{"formula": "AuAgS4", "sg": "#13", "case": "P_S (site 1 of 2), 1 in 16", "xc": "HSE06", "remark": "doubtful: it includes the strain energy of another functional's geometry", "substitution energy [eV]": 0.84}